DFT results

[r²SCAN] LaIO5 (C2/c): computed band gap Eg = 1.90 eV
[r²SCAN] TiMnRh2 (Fm-3m): D(EF) = 0.29 per eV per atom
[r2SCAN+rVV10] Cs2KSmCl6 (Fm-3m) (remark: 4f levels left out): linear pressure coefficient of Eg = 4.2 meV/GPa, computed band gap volume deformation potential = -0.09 eV, computed change in the smallest direct energy gap per unit volumetric strain = -0.09 eV, bulk modulus (K) = 20.5 GPa
[r²SCAN] LaMg2Co (Cmcm): maximum local spin magnetic moment μ_spin within a sphere = 1.55 Bohr magnetons
[r²SCAN] Ni7Ga3 (C2/m): intraband plasma frequency = 2.66 eV, rms band velocity at the Fermi level = 2.59 ×10⁵ m/s, resistivity–mean free path product (ρλ) = 20.4 ×10⁻¹⁶ Ω m², minimum plasma frequency = 2.18 eV, ωp,max = 3.08 eV, ρ0λ along the best axis = 17.4 ×10⁻¹⁶ Ω m²
[r2SCAN+rVV10] Y5SbTe4 (I4/mmm): DOS at EF with SOC = 0.45 per eV per atom
[r2SCAN+U] MgV2O2(BO3) (Pbam): electron effective mass m* = 5.70 m_0
[r²SCAN] Rh2Te (P-62m): position of the reflectivity dip = 600 nm, reflectance at the dip minimum = 50 %
[r²SCAN] La2Ni4InGa (P-3m1): occupation n_5s per In atom = 1.2, centre of gravity of the occupied In 5s states with respect to the Fermi energy = -6.52 eV, occupation n_5p per In atom = 2.4, centre of gravity of the occupied In 5p states with respect to the Fermi energy = -2.76 eV, occupation n_4s per Ga atom = 1.2, centre of gravity of the occupied Ga 4s states with respect to the Fermi energy = -7.02 eV
[r2SCAN+rVV10 shifted to the HSE06 gap] C22H22CoN8O6S2 (P-1): principal refractive index at 589 nm (46° from b) = 1.65, refractive index n at 33° from [100] (λ = 589 nm) = 1.71, refractive index at 589 nm at 13° to the c axis = 1.77
[r2SCAN+U shifted to the HSE06 gap] inverse spinel cobalt orthotitanate (Imma): computed absorption onset relative to the band gap = 0.83 eV, optical absorption edge at 10 μm⁻¹ (direct transitions only) = 3.45 eV, absorption coefficient at 589 nm from direct transitions = 0.00 per μm, theoretical maximum power conversion efficiency of a 0.5 μm thick solar cell from direct absorption = 3.8 %
[r²SCAN] NiIrCuAl (F-43m): DOS at EF with SOC = 0.45 per eV per atom, cohesive energy per atom with spin-orbit coupling (SOC) = 5.02 eV per atom
[r²SCAN] BaSnGe (P6_3/mmc): R(450 nm) = 49 %, R(550 nm) = 46 %, R(633 nm) = 47 %, R(650 nm) = 48 %
[r²SCAN] TlCrS2 (P2_1/m): band center ε_3p − E_VBM of occupied S states = -2.84 eV
[HSE06] MgSc2S3 (Pnma): computed band gap Eg = 0.00 eV
[r2SCAN+rVV10] La6AsSe3S2 (C2/m): S NQCC (absolute value) = 0.604 MHz, highest-frequency S NQR line = 0.315 MHz